Simulation summary

compound & space group & case & theory & remark & calculated electronic band gap [eV] & measured \\
\hline
Zn2Cd3Se3Te2 & R3m, #160 & - & r2SCAN & - & 0.56 & - \\
NaAc2RuSe6 & Fm-3m, #225 & - & PBEsol & not the ground state & 0.00 & - \\
C16H6Cl2N4 & P21/c & - & LDA & - & 1.34 & - \\
zinc sulfide (ZnS) & P3m1, #156 & ε_biax = -1% in the (10-10) plane & GW (G₀W₀@r²SCAN) & doubtful: the k-mesh, or the interpolation on it, may be too coarse & 3.57 & unstrained ZnS (phase not stated): band gap 3.6 eV (bulk) \\